First-principles data

Task: estimate the RPBE result for Re diffusion along the coincidence interface of Rh(111) with Al-terminated α-Al2O3(0001) (matched at 3:1 surface cells, rotated by 30°, Al2O3 strained by -2.2% and -2.2%) (remark: the same calculation in r2SCAN missed its lab check; an idealized interface; the cell's two interfaces act on each other across the thin layer).
Answer: excess energy of Re on a substitutional site over the most favorable Re configuration there 0.00 eV and excess energy of the Re_Rh–V_Rh defect complex over the most favorable Re state there 0.56 eV